DFT results

Within PBEsol on r²SCAN geometries, a recoiling N atom in Si3N4 (β-Si3N4 structure, off the threefold axes, bonded to 3 Si, 182-atom cell at 0 K, kicked about 3° off the line of one of its bonds, towards that neighbour, 3° from pointing at a bonded neighbour, 90° from the c axis, on a line that passes 0.1 Å from the Si atom 1.7 Å ahead, one trajectory after a recoil of 46.9 eV) (remark: not checked against measurements) is found to have a potential energy over the perfect crystal's (at the trajectory's highest frame) of 32.75 eV. the gas-phase dissociation Ni(EtCp)2 → Ni(EtCp) + EtCp was studied in r²SCAN-D4//ωB97X-D3(BJ) (remark: not checked against measurements), where its bond dissociation energy at 0 K equals 3.81 eV. a Bi adatom on Ir(111) was studied in DFT (PBEsol) (remark: the same calculation in r2SCAN+rVV10 missed its lab check on metal adatoms), where its adsorption energy from the free atom (negative if bound) equals -4.617 eV. Within r2SCAN meta-GGA, an O vacancy with added NH near the a-SiO<sub>2</sub>/a-InGaZnO<sub>4</sub> interface (5.6 Å into the amorphous SiO2 from interface 1) (remark: one site in one model; not checked against measurements) is found to have a binding energy (positive if bound) relative to a free NH radical (charge +2 before and after) of 1.58 eV, a binding energy (positive if bound) relative to a free NH radical (charge +1 before and after) of 4.23 eV, a binding energy (positive if bound) relative to a free NH radical (charge 0 before and after) of 6.62 eV, a binding energy (positive if bound) relative to a free NH radical (Fermi level at the VBM of amorphous InGaZnO4) of 1.81 eV, a binding energy (positive if bound) relative to a free NH radical (Fermi level at mid-gap of amorphous InGaZnO4) of 2.86 eV and a binding energy (positive if bound) relative to a free NH radical (Fermi level at the CBM of amorphous InGaZnO4) of 4.37 eV.